Simulation summary

Crystal & Space group & System & Theory & Remark & Surface energy [J/m2] \\
\hline
Li$_2$MgH$_4$(110) & Cmmm, no. 65 & - & r2SCAN & may be polar & 1.25 \\
MgWRu$_2$(331) & Fm$\bar{3}$m, no. 225 & - & r2SCAN & - & 2.83 \\
Sr$_2$NdRuO$_6$(11$\bar{3}$) & Pc, no. 7 & - & r2SCAN & - & 1.08 \\
Hf$_2$TiN$_2$(010) & C2/m, no. 12 & - & r2SCAN & - & 1.77 \\
Hf$_6$NiAl$_2$(120) & Ama2, no. 40 & ISPIN = 1 & r2SCAN & - & 2.09 \\
SrPd2As2 & I4/mmm & (104) surface & r2SCAN & - & 0.70 \\
VRe$_2$O$_9$(001) & P4/ncc, no. 130 & - & r2SCAN+rVV10 & - & 0.26 \\
dimorphite (As4S3) & Pnma & (011) surface & r2SCAN+D4 & perhaps lowered by a distortion & 0.14 \\
NaSi$_2$N$_3$(010) & Cmc2$_1$, no. 36 & - & r2SCAN & - & 1.86 \\
ZrTaN & P4/nmm & (110) surface & PBEsol & - & 2.15 \\
Th$_2$Ni$_2$Pd(210) & P4/mbm, no. 127 & ISPIN = 1 & r2SCAN & - & 1.43 \\
LaAgNb$_2$O$_7$(101) & P4/mmm, no. 123 & - & r2SCAN & - & 0.79 \\
CsCoF6 & R-3m & (11-2) surface & r2SCAN & - & 0.14 \\
ScMoSi(10$\bar{1}$2) & P$\bar{6}$2m, no. 189 & - & r2SCAN & - & 2.05 \\
CdSbP & I212121 & (011) surface & r2SCAN & - & 0.56 \\
K$_3$HP$_2$O$_6$F$_2$(22$\bar{1}$) & Cc, no. 9 & - & r2SCAN & - & 0.30 \\
L10 MnIr(100) & P4/mmm, no. 123 & - & r2SCAN & - & 2.67 \\
MgAl$_2$SnN$_4$(110) & I$\bar{4}$2m, no. 121 & - & r2SCAN & - & 2.09 \\
TiMn$_2$Ga$_5$(116) & I4/mmm, no. 139 & - & r2SCAN & - & 1.20 \\
anti-PbCl2-type Cs$_2$Se(102) & - & - & r2SCAN & - & 0.22 \\
AgMg$_2$AlSe$_4$(110) & I$\bar{4}$2m, no. 121 & - & r2SCAN & - & 0.50 \\
ZrTiAs(112) & I4/mmm, no. 139 & - & r2SCAN & - & 1.72 \\
BaBS3 & P1 & (110) surface & r2SCAN & - & 0.32 \\
PdAs2 & Pa-3 & (100) surface & r2SCAN+rVV10 & - & 1.13 \\
MnNb$_2$O$_6$(311) & Pbcn, no. 60 & - & r2SCAN & - & 1.01 \\
CaNi$_2$GeSb(103) & I4mm, no. 107 & ISPIN = 1 & r2SCAN & - & 0.75 \\
CS$_2$O$_3$F$_2$(01$\bar{1}$2) & P3$_1$21, no. 152 & - & r2SCAN+D4 & - & 0.13 \\
hexagonal Mg$_2$Ni(10$\bar{1}$1) & - & ISPIN = 1 & r2SCAN & - & 1.20 \\
LaCo$_2$Ge$_2$(105) & I4/mmm, no. 139 & - & r2SCAN & - & 1.23 \\
Sn$_4$S$_5$(130) & I4/m, no. 87 & - & r2SCAN & - & 0.03 \\
Sn$_5$Se$_6$(131) & C2/m, no. 12 & - & r2SCAN & - & 0.19 \\
Nb$_4$CoSi(210) & P4/mcc, no. 124 & ISPIN = 1 & r2SCAN & - & 2.83 \\